Calculated properties

triclinic C5H6ClNO5 (space group P-1) by r2SCAN+rVV10 => heat of formation -0.25 eV atom⁻¹
orthorhombic SrNdCuS3 (space group Pnma) by r²SCAN => average electron effective mass 0.65 m_e